Simulation summary

When Sn on In's site with added H near the interface of amorphous HfO2 on amorphous In3GaZn2O8 (1.5 Å into the amorphous In3GaZn2O8 from interface 1) is calculated with HISS (remark: one site in one model; the same calculation in HSE06 missed its lab check), the E(+2/0) − EV, with EV of amorphous In₃GaZn₂O₈ is 3.02 eV.